formula  space group  method  remark  ΔH_mix relative to K₂TeO₃ (P3̄) and Na₂TeO₃ (P3̄) [meV/atom]
KNaTeO3  P3  HSE06  doubtful: it includes the strain energy of another functional's geometry  19.68